Simulation summary

1. MoRu2 in C2/m, #12: DFT (r2SCAN) G-modulus 147 GPa, Young's modulus of elasticity 380 GPa
2. Nb2As4O15 in P21, #4: DFT (r2SCAN) G-modulus 25 GPa, Young's modulus of elasticity 60 GPa
3. Ni7Si in Fm-3m: DFT (PBEsol) G-modulus 98 GPa, Young's modulus of elasticity 259 GPa
4. Hf4CoGa in P4/mcc, #124: DFT (r2SCAN) G-modulus 33 GPa, Young's modulus of elasticity 92 GPa
5. Na2TlGdCl6 in R-3: DFT (r2SCAN) G-modulus 8 GPa, Young's modulus of elasticity 21 GPa
6. ScAuIn in F-43m, #216: DFT (r2SCAN) G-modulus 21 GPa, Young's modulus of elasticity 59 GPa
7. SrRhPb in Pnma, #62: DFT (r2SCAN) G-modulus 20 GPa, Young's modulus of elasticity 56 GPa
8. lanthanum iron garnet (La3Fe5O12): DFT (r2SCAN) G-modulus 68 GPa, Young's modulus of elasticity 177 GPa
9. ErPd5Si in P4/mmm, #123: DFT (r2SCAN) G-modulus 63 GPa, Young's modulus of elasticity 168 GPa
10. InZr2S4 in P2/m, #10: r²SCAN+rVV10 G-modulus 20 GPa, Young's modulus of elasticity 52 GPa
11. InAl7N8 in Cm, #8: r²SCAN+rVV10 G-modulus 116 GPa, Young's modulus of elasticity 292 GPa
12. CsCd4As3 in P4/mmm, #123: DFT (r2SCAN) G-modulus 16 GPa, Young's modulus of elasticity 41 GPa
13. KAlTe2 in C2/c, #15: r²SCAN+rVV10 G-modulus 7 GPa, Young's modulus of elasticity 19 GPa
14. Ti3AlN in Cmcm, #63: DFT (r2SCAN) G-modulus 111 GPa, Young's modulus of elasticity 268 GPa
15. CaZrV2O8 in I-4m2, #119: r²SCAN+rVV10 G-modulus 57 GPa, Young's modulus of elasticity 153 GPa
16. Pt7InGe2 in I4/mmm, #139: DFT (r2SCAN) G-modulus 57 GPa, Young's modulus of elasticity 158 GPa
17. kusachiite (Bi2CuO4): r²SCAN+U G-modulus 28 GPa, Young's modulus of elasticity 72 GPa
18. Tm2Te5O13 in P-1, #2: r²SCAN+rVV10 G-modulus 35 GPa, Young's modulus of elasticity 86 GPa
19. RbAuSn3 in I4mm, #107: DFT (r2SCAN) G-modulus 18 GPa, Young's modulus of elasticity 48 GPa
20. Pt5SnSi in P4/mmm, #123: DFT (r2SCAN) G-modulus 78 GPa, Young's modulus of elasticity 208 GPa
21. Hg8Tl in I4/mmm, #139: r²SCAN+rVV10 G-modulus 5 GPa, Young's modulus of elasticity 14 GPa
22. PrScS3 in Pnma, #62: DFT (r2SCAN) G-modulus 39 GPa, Young's modulus of elasticity 101 GPa
23. TaGa2 in Cmmm, #65: DFT (r2SCAN) G-modulus 68 GPa, Young's modulus of elasticity 176 GPa
24. TaRu4Zn3 in P4/mmm, no spin: DFT (r2SCAN) G-modulus 89.3 GPa, Young's modulus of elasticity 237 GPa
25. Al2WO6 in Pbcn: DFT (r2SCAN) G-modulus 131 GPa, Young's modulus of elasticity 333 GPa
26. Zr4N3 in C2/m: DFT (r2SCAN) G-modulus 111 GPa, Young's modulus of elasticity 284 GPa
27. MgNi2P in Pnma, #62: DFT (r2SCAN) G-modulus 68 GPa, Young's modulus of elasticity 177 GPa
28. Y7Rh3 in P63mc: DFT (r2SCAN) G-modulus 23 GPa, Young's modulus of elasticity 60 GPa
29. La6WO12 in R-3, #148: DFT (PBEsol) G-modulus 54 GPa, Young's modulus of elasticity 144 GPa
30. Sr15Ge16IrO48 in I-42m: DFT (r2SCAN) G-modulus 118 GPa, Young's modulus of elasticity 293 GPa
31. NaTa3O8 in Ibam, #72: DFT (r2SCAN) G-modulus 88 GPa, Young's modulus of elasticity 232 GPa
32. MgZrBi in P4/nmm, #129: DFT (r2SCAN) G-modulus 37 GPa, Young's modulus of elasticity 95 GPa